Calculated properties

KVN2 (Fd-3m)
functional: HSE03
theoretical direct gap Eg,dir: 1.126 eV

Mg2ZnBN3 (I4/mmm)
functional: HSE06 hybrid DFT
remark: doubtful
theoretical direct gap Eg,dir: 1.006 eV

C14H12F12I2N2 (P-1), under an applied pressure of 2 GPa
functional: HSE06+D3(BJ)
theoretical direct gap Eg,dir: 5.199 eV

Cd2Zn3S3Te2 (R3m)
functional: HSE06 hybrid DFT
theoretical direct gap Eg,dir: 1.271 eV